First-principles data

- gas-phase dissociation MoCp(allyl)⁺ → Mo(allyl)⁺ + Cp: ωB97M-V//ωB97X-D3(BJ) (remark: not checked against measurements; a ground state's spin is unsure) dissociation energy (T = 0 K) 4.25 eV
- gas-phase dissociation Zr(NMe2)(OH)2⁺ → Zr(OH)2⁺ + NMe2: ωB97M-V//ωB97X-D3(BJ) (remark: not checked against measurements) dissociation energy (T = 0 K) 4.24 eV
- fragmentation of gas-phase Ir(CO)3(NO)⁺ to CO⁺ and neutral Ir(CO)2(NO): ωB97M-V//ωB97X-D3(BJ) (remark: not checked against measurements; far from the other functionals) dissociation energy (T = 0 K) 7.65 eV
- gas-phase dissociation RhCp(CO)(OH2)⁻ (in loosely held pieces) → Rh(CO)(OH2)⁻ + Cp: ωB97M-V//ωB97X-D3(BJ) (remark: not checked against measurements) dissociation energy (T = 0 K) 3.12 eV
- the gas-phase dissociation c-C4H8⁺ → C4H7⁺ (SMILES [CH]1CCC1) + H, parent molecule: cyclobutane: ωB97M-V//ωB97X-D3(BJ) (remark: not checked against measurements) dissociation energy (T = 0 K) 1.45 eV
- the gas-phase dissociation HfS2⁺ → HfS⁺ + S: ωB97M-V//ωB97X-D3(BJ) (remark: not checked against measurements) dissociation energy (T = 0 K) 3.96 eV
- gas-phase dissociation SiH3Me⁺ → SiH3 + CH3⁺: ωB97M-V//ωB97X-D3(BJ) (remark: not checked against measurements) dissociation energy (T = 0 K) 3.13 eV
- gas-phase dissociation EtSH⁻ (in loosely held pieces) → C2H5 + SH⁻, parent molecule: ethanethiol: ωB97M-V//ωB97X-D3(BJ) (remark: not checked against measurements; the ion is at best metastable) dissociation energy (T = 0 K) 0.18 eV
- gas-phase dissociation Si(OMe)3(OAc)⁻ → Si(OMe)3 + OAc⁻: ωB97M-V//ωB97X-D3(BJ) (remark: not checked against measurements; the ion is at best metastable) dissociation energy (T = 0 K) 1.88 eV
- the gas-phase dissociation LaOBr⁻ → LaBr + O⁻: ωB97M-V//ωB97X-D3(BJ) (remark: not checked against measurements; a ground state's spin is unsure; spin-contaminated) dissociation energy (T = 0 K) 7.14 eV
- gas-phase dissociation nacnac⁺ (rearranged) → CH3NC(CH3)CHC(CH3)NCH2 + H⁺, parent molecule: the neutral radical of the N,N'-dimethyl-2,4-pentanediiminato ligand: ωB97M-V//ωB97X-D3(BJ) (remark: not checked against measurements) dissociation energy (T = 0 K) 11.12 eV
- CaI2⁻(g) → CaI(g) + I⁻(g): ωB97M-V//ωB97X-D3(BJ) (remark: not checked against measurements) dissociation energy (T = 0 K) 1.89 eV